Computed values

HfTaFe4(01-12) in P-3m1, #164
functional: r2SCAN+rVV10
E_vac − E_F: 4.04 eV

perovskite bismuth indate in Pna21, #33, gap: own, wavelength: 589, thickness: 500
functional: r2SCAN with independent particles and r2SCANh's gap
polarization anisotropy of the absorption onset: 0.03 eV
absorption coefficient at 589 nm: 0.00 per μm
photovoltaic efficiency limit for an absorber thickness of 500 nm: 0.0 %
ion-clamped dielectric constant within the independent-particle approximation (IPA): 5.10
V-number: 20.6

Cd4ZnO5(132) in I-4, #82
functional: r²SCAN
surface energy per unit area: 0.95 J m⁻²

Ti3Sn7O20 in Cmmm
functional: G₀W₀@r2SCAN (with r2SCAN's spin-orbit coupling added)
calculated difference between the direct and fundamental band gaps (G0W0+SOC): 0.00 eV

chalcopyrite LISe, temperature: 300, mass of: Li, mass: 63.5
functional: Boltzmann equation in r2SCAN, with Li's mass set to 63.5
Tr(κ_ph)/3 at T = 300 K from the phonon Boltzmann equation at the r2SCAN level, with one atomic species assigned a different mass: 4.83 W/mK
largest eigenvalue of κ_lat (r2SCAN, phonon BTE, T = 300 K, one element's mass altered): 5.85 W/mK
lowest directional κ_L at 300 K (r2SCAN, phonon BTE, mass of one element altered): 4.32 W/mK
lattice thermal conductivity anisotropy κ_max/κ_min at 300 K with one element's mass changed (BTE, r2SCAN): 1.35
κ_lat (avg., isotopically pure, 300 K, r2SCAN-BTE, mass of one element modified): 4.93 W/mK
average phonon linewidth-to-frequency ratio at 300 K from the r2SCAN Boltzmann transport equation with the mass of one element modified: 1.30 %

V8GaC4 in C2/m, #12
functional: phonons alone in r2SCAN, at 300 K
mean free path of conduction electrons at 300 K with the r2SCAN meta-GGA: 2.1 nm

rock-salt hafnium mononitride in Fm-3m, #225
functional: isotropic Eliashberg theory in r2SCAN
isotropic Eliashberg T_c: 13.1 K
expt.: superconducting temperature = 8.4 K (NaCl type)

Sc2MoO6 in P42/mnm, #136
functional: r²SCAN
r2SCAN Boltzmann-transport lattice thermal conductivity κ_l along the best-conducting direction at 300 K: 7.22 W/mK